Simulation summary

Calculations on monoclinic VTi₂Se₄Te₂ [C2/m] with DFT (LDA) (remark: doubtful: it includes the strain energy of another functional's geometry) yield a heat of formation of -0.8 eV per atom.
With hybrid DFT (HSE06), we obtain for orthorhombic GeV₃C₃Sn [Amm2] a heat of formation of 0.4 eV per atom.
With DFT (r2SCAN), we obtain for tetragonal CaAlIn₅ [P4/mmm] a heat of formation of -0.2 eV per atom.
With HSE06+D3(BJ), we obtain for monoclinic InSe [C2/m] a heat of formation of -0.6 eV per atom. Experimentally, InSe (rhombohedral, R3m) has a formation enthalpy of -118 kJ/mol (298 K).
Calculations on tetragonal InGa₂As₃ [I4̄m2] with DFT-PBEsol yield a heat of formation of -0.3 eV per atom.
Calculations on orthorhombic BaCu₂P₄ [Fddd] with TM (remark: doubtful: it includes the strain energy of another functional's geometry) yield a heat of formation of -0.3 eV per atom.
Calculations on trigonal Pd₂AgGa₂ [P3̄m1] with DFT-PBEsol yield a heat of formation of -0.4 eV per atom.
With optB88-vdW, we obtain for BaCaAu2Zn2 [P-3m1] a heat of formation of -0.6 eV per atom.
Calculations on tetragonal Rh₅Ni [P4/mmm] with AM05 yield a heat of formation of 0.0 eV per atom.
Calculations on orthorhombic In₂Al₂P₃Sb [Pmm2] with DFT-PBEsol yield a heat of formation of -0.3 eV per atom.
Calculations on triclinic Ta₂VRu₃Co₃Pt₃ [P1̄] with PET-OMat-S (machine-learned potential) yield a heat of formation of -0.4 eV per atom.
Calculations on monoclinic BeCu₂GeTe₂Se₂ [C2] with DFT-PBEsol yield a heat of formation of -0.2 eV per atom.